Calculated properties

crystal, system, theory, remark, absorption energy of N relative to NH3(g) − 3/2 H2(g) (negative = exothermic) [eV], energy relative to the adsorbed state N* [eV]
nitrogen interstitial in the subsurface region of Ru(0001), "N: 1.7 at./nm², strongest-binding site ≤ 2.15 Å deep", rev-vdW-DF2, this method missed its lab check on pure metals, 1.86, 2.24